Simulation summary

Formula & Space group & System & expt. & Functional & Result \\
\hline
Al5As4Sb & R3m, no. 160 & - & - & r²SCAN & lowest optical phonon at the zone centre (negative if imaginary) 47.36 cm⁻¹ \\
MgZnSe2 & Pmn21, no. 31 & - & - & LDA & mean electron mass 0.14 electron masses \\
Sr3CaGa2 & P4/mmm, no. 123 & - & - & BEEF-vdW & volume 36 Å³ per atom \\
MgSb2 & Pna21, no. 33 & - & - & PET-OMat-S (machine-learned potential) & volume 37 Å³ per atom \\
t-hafnium oxide & - & - & HfO2 (phase not stated): Poisson's ratio = 0.2 & PBEsol & elastic constant C33 341.5 GPa; elastic constant C44 30.23 GPa; Poisson's ratio (Hill average) 0.333 \\
Sc6TaSbO2 & Fm-3m & - & - & WC & calculated band gap 0.0 eV \\
Al6WO12 & R-3, no. 148 & P = 4 GPa & - & TASK & calculated smallest direct gap 4.127 eV \\
MoCo2 & Fd-3m & - & - & PBEsol+SOC & calculated band gap 0.0 eV \\